Crystal	Case	Theory	Remark	Result
amorphous Si3N4 with 4.3 NH2 and 4.3 NH per nm²	hydridodimethylaluminium adsorbed, 1.16 nm² cell	transition-state theory on HSE06-D3(BJ)//r²SCAN+rVV10	not checked against measurements; one patch of a glass that a learned potential made; the slab has a lower form	Arrhenius activation energy Ea,des for desorption of the intact molecule, T = 250 °C 1.86 eV; base-10 logarithm of the rate constant for desorption of the intact molecule in s⁻¹ at 150 °C -3.3; base-10 logarithm of the rate constant for desorption of the intact molecule in s⁻¹ at 250 °C 0.9; base-10 logarithm of the rate constant for desorption of the intact molecule in s⁻¹ at 350 °C 3.8; base-10 logarithm of the rate constant for desorption of the intact molecule in s⁻¹ at 450 °C 5.8
α-quartz SiO2(0001) (9.7 geminal silanols per nm²) with adsorbed InCl3	molecular adsorbate, areal density 0.70 nm⁻²	rev-vdW-DF2//r²SCAN+rVV10	the same calculation in r2SCAN+rVV10 missed its lab check; counts from the monomer, though the vapour can be largely dimers	adsorption energy (negative if bound) -1.04 eV
In-Ga-Zn oxide (amorphous, 1:1:2 metal atomic ratio)	Zn atom (bonded to 4 O; 3.86 Å from the defect) at an O vacancy holding two H (charge +2; as one H on metal and a hydroxyl; the missing O was bonded to 1 In and 3 Zn; nearest metals Zn at 2.0 Å, Zn at 2.0 Å, In at 2.1 Å, Zn at 2.4 Å and Zn at 3.6 Å)	HSE06 on r²SCAN geometries	such values missed their lab check; a learned potential made the glass	⁶⁷Zn quadrupole coupling constant (C_Q) -22.7 MHz
vacant Zr site at the Si-terminated (010) facet of ZrSi (structure type CrB)	bulk-truncated surface, most stable termination	RPBE + transition-state theory with r²SCAN vibrations	the same calculation in r2SCAN missed its lab check on pure metals' adatoms	log10 of the single-defect diffusivity transverse to [001] in cm² s⁻¹ at 300 °C -24.9; log10 of the surface diffusion coefficient for mass transport times layer thickness, δD_s in cm³/s, at 100 °C across [001] for the stoichiometric crystal -70.5; log10 of the surface diffusion coefficient for mass transport times layer thickness, δD_s in cm³/s, at 300 °C across [001] for the stoichiometric crystal -48.5; log10 of the surface diffusion coefficient for mass transport times layer thickness, δD_s in cm³/s, at 400 °C across [001] for the stoichiometric crystal -42.5
amorphous In-Ga-O with In:Ga = 3:1	O atom (bonded to 4 In; 3.43 Å from the defect) at an O vacancy (charge +2; the missing O was bonded to 3 In and 1 Ga; nearest metals Ga at 1.9 Å, In at 2.3 Å, In at 2.5 Å, In at 2.5 Å and In at 3.4 Å)	r2SCAN meta-GGA	such values missed their lab check; a learned potential made the glass; includes a lasting rearrangement of the glass	electric quadrupole coupling constant C_Q of the O-17 nucleus 2.79 MHz; asymmetry ηQ of the quadrupole coupling tensor 0.84
CH2CCCH2CHC adsorbed on the Ir(211) surface	-	rev-vdW-DF2	-	shortest adsorbate-to-substrate C–Ir bond distance 1.94 Å; r_max(C–C), adsorbate-internal bonds 1.51 Å
gas-phase reaction Si(OCH3)3(CH2CH2CH3) + SiF(OSiH3)3 → SiF(OCH3)2(CH2CH2CH3) + Si(OCH3)(OSiH3)3	second reactant: a molecular model of a fluoride; surface modeled: silica	PBE0-D3(BJ)//ωB97X-D3(BJ)	not checked against measurements; part of the path wasn't followed, so the barrier may be higher	enthalpic barrier at 298 K from infinitely separated reactants along the singlet reaction path 62.2 kJ mol⁻¹
the gas-phase ion-pair formation e⁻ + AlHI → AlI⁺ + H⁻ + e⁻	-	B2GP-PLYP-D3(BJ)//ωB97X-D3(BJ)	not checked against measurements	thermodynamic threshold (T = 0 K) 9.63 eV